Computed values

1. the gas-phase oxidative addition PtCl2(CO)2 + SiH2Cl2 → PtH(SiHCl2)Cl2(CO)2: ωB97X-D3(BJ) Pt Hirshfeld charge (first reactant) 0.33 e, length of the reacting Si–H bond in the second reactant 1.47 Å, second-reactant Mayer bond order for the Si–H bond that undergoes reaction 0.94, Hirshfeld charge on Si in the second reactant 0.35 e
2. the gas-phase oxidative addition Pt(CH3)2(CO)2 + HCl → PtH(CH3)2Cl(CO)2: ωB97X-D3(BJ) Pt Hirshfeld charge (first reactant) 0.27 e, length of the reacting Cl–H bond in the second reactant 1.28 Å, second-reactant Mayer bond order for the Cl–H bond that undergoes reaction 0.99, Hirshfeld charge on Cl in the second reactant -0.13 e
3. the gas-phase oxidative addition Pt(CH3)2(CO)2 + NH3 → PtH(CH3)2(NH2)(CO)2: ωB97X-D3(BJ) Pt Hirshfeld charge (first reactant) 0.27 e, length of the reacting N–H bond in the second reactant 1.01 Å, second-reactant Mayer bond order for the N–H bond that undergoes reaction 1.00, Hirshfeld charge on N in the second reactant -0.33 e
4. gas-phase oxidative addition Pt(CH3)2(cod) + SiH4 → PtH(SiH3)(CH3)2(cod), cod: 1,5-cyclooctadiene: ωB97X-D3(BJ) Pt Hirshfeld charge (first reactant) 0.36 e, length of the reacting Si–H bond in the second reactant 1.48 Å, second-reactant Mayer bond order for the Si–H bond that undergoes reaction 0.96, Hirshfeld charge on Si in the second reactant 0.29 e
5. the gas-phase oxidative addition Pt(CH3)2 + HI → PtH(CH3)2I: ωB97X-D3(BJ) Pt Hirshfeld charge (first reactant) 0.17 e, length of the reacting I–H bond in the second reactant 1.61 Å, second-reactant Mayer bond order for the I–H bond that undergoes reaction 0.99, Hirshfeld charge on I in the second reactant -0.06 e